* CuNbO3 (P21/c, #14): DFT-r2SCAN average nearest-neighbor distance around Cu (CN = 3) 1.976 angstrom